Computed values

* reaction Ru(chd)(CO)3(g) + 3 N2O(g) → Ru(s) + C6H6(g) + 3 CO2(g) + H2(g) + 3 N2(g), chd: 1,3-cyclohexadiene: ωB97M-V with measured sublimation enthalpies (remark: this method missed its lab check) enthalpy change of the reaction at 298 K -10.42 eV
* the reaction Ir(C2H4)2(acac)(g) → Ir(s) + 2 C2H4(g) + 3/2 C2H2(g) + 2 CO(g) + 2 H2(g), acac: acetylacetonate: ωB97M-V with measured sublimation enthalpies (remark: this method missed its lab check) enthalpy change of the reaction at 298 K 5.03 eV